First-principles data

| Crystal | Symmetry | Case | measured | Functional | Remark | Result |
|---|---|---|---|---|---|---|
| C22H24S4 | #2 | - | - | rVV10 | doubtful | conduction-band effective mass 9.20 m_e |
| Ti3GeO | #63 | keeping the Zr3GeO lattice | - | r²SCAN | - | avg. NN distance rNN 2.376 Å; average Ti-site bond length (2 nearest neighbors) 2.304 Å |
| C4Te6 | P21/c | - | - | rVV10 | - | calculated direct band gap 0.395 eV |
| C28H16N2 | #15 | +3.6% [010]/[001] shear strain | - | r2SCAN+D3(BJ) | - | strain energy per atom 0.081 meV per atom; shear component of the stress tensor 0.076 GPa |
| NaSrTiBiO6 | #216 | - | - | HSE06 | - | calculated VBM–CBM gap 2.59 eV |
| Zr4NiPt3Ge4 | #6 | uniaxial [010] strain of -1.5% | - | PET-OMAD-S (machine-learned potential) | - | strain energy per atom 1.682 meV per atom; σ_uniaxial (tensile > 0) -2.236 GPa |
| TiB | #62 | - | Young's modulus = 467 GPa (whisker) | HSE06 | - | density of electronic states g(E) within roughly 0.2 eV on either side of the Fermi level 0.336 states/eV per atom; Hill-averaged shear modulus GH 217.9 GPa; Young's modulus (Voigt–Reuss–Hill average) 496.1 GPa; Poisson's ratio from the Hill-averaged bulk and shear moduli 0.138; longitudinal acoustic velocity (polycrystalline average) 10.55 km/s; isotropic aggregate VS 6.836 km/s |
| Rh2Pt2Cu3 | #12 | - | - | PBEsol | - | lowest zone-center optical phonon frequency (negative if imaginary) 108.4 1/cm |
| Ni2Mo2AgCu3 | #99 | keeping the Ti2Mo2AgCu3 lattice | - | r²SCAN | - | avg. NN distance rNN 2.614 Å; mean distance between the Ni site and its first-shell neighbors 2.786 Å |
| Hf2VAl | #123 | - | - | PBEsol+DMFT | - | largest lasting magnetic moment of any d shell in the paramagnetic regime 1.276 μ_B; largest unscreened (instantaneous) d-shell local moment 2.188 μ_B; quasi-particle mass in units of the bare band mass 2.052 |
| Ti8C2N3 | #12 | biaxial ε∥ = -0.75%, (001) plane | - | r²SCAN | - | density of electronic states g(E) within roughly 0.4 eV on either side of the Fermi level 0.499 states/eV per atom; strain energy per atom 1.860 meV per atom; average in-plane normal stress (+ tensile, − compressive) -3.245 GPa |
| HfBr2I2 | #65 | keeping the PtBr2I2 lattice | - | HSEsol | - | calculated direct band gap 1.556 eV |
| ordered Mg0.5Zn0.5O | #33 | - | - | rigid-ion Morse (force field) | - | average volume per atom 11.9 A^3/atom |
| ordered MnSe0.5Te0.5 | #156 | - | - | r2SCAN+SOC | not the ground state | maximum spin magnetic moment on a single atom 4.518 μ_B; magnitude of the largest atomic orbital magnetic moment 0.013 μ_B |
| Sr2CN2Cl2 | #164 | - | - | HSE06 | - | mass density 2.766 g/cc; avg. NN distance rNN 2.116 Å; a 4.186 Å; average Cl-site bond length (10 nearest neighbors) 3.620 Å |
| Ac2SiI2 | #164 | biaxial ε∥ = +2%, (0001) plane | - | rev-vdW-DF2 | - | calculated VBM–CBM gap 0.40 eV |